DFT results

In0.1875Al0.8125As0.8125P0.1875/AlAs on GaAs(110) / HSE06 + spin-orbit coupling / electron barrier from In0.1875Al0.8125As0.8125P0.1875 into AlAs: -0.018 eV / hole barrier from In0.1875Al0.8125As0.8125P0.1875 into AlAs: 0.113 eV / theoretical bandgap of In0.1875Al0.8125As0.8125P0.1875: 1.874 eV / theoretical bandgap of AlAs: 1.969 eV